Task: estimate the SevenNet-l3i5 (machine-learned potential) result for neutral H in an interstitial position in tetragonal Au2MnNb (space group P4/mmm) (32-atom cell, from the pure elements).
Answer: formation energy -0.6 eV

Task: estimate the HSE06 result for neutral O in an interstitial position in rhombohedral BiIn5 (space group R32) (24-atom cell, In-rich) (remark: doubtful: it includes the strain energy of another functional's geometry).
Answer: formation energy -1.5 eV

Q: What does r²SCAN give for neutral antisite Ni on the Zn sublattice (next to 1 Ni, 2 Y and 9 Zn) in triclinic NiYZn11 (space group P-1) (26-atom cell, from the pure elements)?
A: The formation energy is 0.0 eV.

Task: estimate the PBEsol result for neutral antisite Sb on the In sublattice (site 2 of 3) in monoclinic Al4GaIn3Sb8 (space group Pm) (32-atom cell, from the pure elements) (remark: doubtful).
Answer: formation energy 1.3 eV

Q: What does HSE06 give for a neutral Al vacancy (8-fold site) in CaFe2Al3 (space group Cmcm) (24-atom cell, from the pure elements) (remark: doubtful: it includes the strain energy of another functional's geometry)?
A: The formation energy is 1.7 eV.

Task: estimate the PET-OMat-S (machine-learned potential) result for a neutral vacancy on the Br sublattice (next to 1 Pt) in tetragonal Br6Cs2HgPt (space group I4/mmm) (30-atom cell, from the pure elements).
Answer: formation energy 1.9 eV

Q: What does r²SCAN give for neutral C in an interstitial position in tetragonal AgPdY2 (space group P4/mmm) (32-atom cell, from the pure elements)?
A: The formation energy is 0.1 eV.

Q: What does r²SCAN give for a neutral vacancy on the F sublattice in rhombohedral F2HLi (space group R-3m) (32-atom cell, from the pure elements)?
A: The formation energy is 6.6 eV.

Q: What does SG4 give for a neutral vacancy on the Al sublattice in tetragonal AlCuLaSi2 (space group I-4m2) (25-atom cell, from the pure elements) (remark: doubtful: it includes the strain energy of another functional's geometry)?
A: The formation energy is 0.9 eV.

Q: What does SevenNet-0 (machine-learned potential) give for neutral antisite Sn on the Ir sublattice (site 2 of 3) in rhombohedral Ir3Sc2Sn2 (space group R3m) (28-atom cell, from the pure elements)?
A: The formation energy is 2.0 eV.

Task: estimate the r²SCAN result for a neutral vacancy on the Ca sublattice in cubic CaPd7 (space group Fm-3m) (32-atom cell, Pd-rich).
Answer: formation energy 1.0 eV

Q: What does PBEsol give for neutral antisite Pt on the Ca sublattice in rhombohedral Ca2CuPt3 (space group R-3m) (24-atom cell, from the pure elements)?
A: The formation energy is 1.9 eV.

Q: What does PET-OMat-S+D3(BJ) (machine-learned potential) give for a neutral S vacancy (2-fold site) in CaSn2S4 (space group Ama2) (28-atom cell, from the pure elements)?
A: The formation energy is 0.7 eV.

Q: What does PET-OMAD-S (machine-learned potential) give for neutral B in an interstitial position in triclinic In4Mg5Pd4 (space group P-1) (26-atom cell, from the pure elements) (remark: doubtful: it relaxed to a cell whose proportions differ from the given one's by over 8%)?
A: The formation energy is 2.1 eV.

Task: estimate the r²SCAN result for the neutral Ni self-interstitial in tetragonal Ge2NbNi (space group P4/nmm) (32-atom cell, from the pure elements) (remark: doubtful).
Answer: formation energy 0.9 eV

Task: estimate the r²SCAN result for neutral B in an interstitial position in rhombohedral CrTa7 (space group R-3m) (32-atom cell, Cr-rich).
Answer: formation energy -0.6 eV

Task: estimate the HSE06 result for a neutral vacancy on the Pd sublattice (14-fold site) in rhombohedral Au2In2Pd3 (space group R-3m) (28-atom cell, from the pure elements) (remark: doubtful: it includes the strain energy of another functional's geometry).
Answer: formation energy 1.4 eV

Task: estimate the r²SCAN result for neutral C in an interstitial position in cubic AgMg2Y (space group F-43m) (32-atom cell, from the pure elements).
Answer: formation energy 1.1 eV

Task: estimate the r²SCAN result for a neutral vacancy on the C sublattice (next to 6 Zr) in trigonal ordered Hf0.5Zr0.5C (space group P-3m1) (36-atom cell, from the pure elements).
Answer: formation energy 1.1 eV

Q: What does HSE06 give for a neutral vacancy on the Ge sublattice (site 3 of 7) in orthorhombic ordered Sn0.3Ge0.7 (space group Imm2) (30-atom cell, Sn-rich) (remark: doubtful: it includes the strain energy of another functional's geometry)?
A: The formation energy is 3.0 eV.

Q: What does r²SCAN give for a neutral Sc vacancy (site 1 of 4) in Sc5In2AlN8 (space group C222) (48-atom cell, from the pure elements)?
A: The formation energy is 9.0 eV.

Q: What does PET-OMat-S (machine-learned potential) give for a neutral vacancy on the Te sublattice (next to 3 Mg and 1 Zn) in monoclinic MgS3Te2Zn4 (space group Cm) (30-atom cell, from the pure elements)?
A: The formation energy is 1.8 eV.

Q: What does HSE06+D3(BJ) give for a neutral vacancy on the Au sublattice (site 1 of 2) in triclinic AuGaTe2 (space group P1) (32-atom cell, from the pure elements) (remark: doubtful: it includes the strain energy of another functional's geometry)?
A: The formation energy is 1.0 eV.

Task: estimate the HSE06 result for a neutral vacancy on the Y sublattice (site 1 of 3) in monoclinic yttrium(III) selenide (space group C2/m) (30-atom cell, Se-rich) (remark: doubtful: it includes the strain energy of another functional's geometry).
Answer: formation energy 4.4 eV

Task: estimate the PBEsol result for the neutral Ca self-interstitial in tetragonal Ca2Mg5Y (space group I4/mmm) (32-atom cell, from the pure elements).
Answer: formation energy 1.5 eV

Task: estimate the HSE06 result for neutral He in an interstitial position in rhombohedral PSe3Te4Y8 (space group R-3m) (32-atom cell, from the pure elements) (remark: doubtful: it includes the strain energy of another functional's geometry).
Answer: formation energy 1.7 eV

Task: estimate the PBEsol result for neutral H in an interstitial position in monoclinic MnNa2O4Sn (space group P2/m) (32-atom cell, from the pure elements).
Answer: formation energy 1.3 eV

Task: estimate the AM05 result for neutral antisite Sr on the Ca sublattice (site 2 of 2) in monoclinic Ca2Se4SrY (space group P2/m) (32-atom cell, from the pure elements) (remark: doubtful: it includes the strain energy of another functional's geometry).
Answer: formation energy 0.1 eV

Q: What does PBEsol give for a neutral vacancy on the Ti sublattice in tetragonal ordered Zr0.8Ti0.2In (space group P4/mmm) (40-atom cell, from the pure elements)?
A: The formation energy is 1.0 eV.

Q: What does HSE06 give for a neutral vacancy on the Ti sublattice (next to 6 Mo, 6 Nb and 2 Ti) in monoclinic Mo2Nb5Ti5 (space group C2/m) (36-atom cell, from the pure elements) (remark: doubtful: it includes the strain energy of another functional's geometry)?
A: The formation energy is 3.3 eV.

Q: What does r²SCAN+D4 give for the neutral F self-interstitial in trigonal CsF6HgRb (space group P3m1) (27-atom cell, from the pure elements) (remark: doubtful: the cells may differ in a second way, such as a distortion that only some of them made, so their differences needn't come from the stated change)?
A: The formation energy is 0.1 eV.

Q: What does r²SCAN+D3(BJ)-ATM give for a neutral vacancy on the Cd sublattice in orthorhombic Ba2CdTe3 (space group Pnma) (48-atom cell, from the pure elements) (remark: doubtful: it includes the strain energy of another functional's geometry)?
A: The formation energy is 2.8 eV.